1. FeMo in Cmme, (010)-oriented surface, t_film = 4.2 Å: PBEsol mean nearest-neighbour distance 2.415 Å, slab thickness d between the centres of the outermost atoms 1.915 Å, shortest interatomic distance 2.376 Å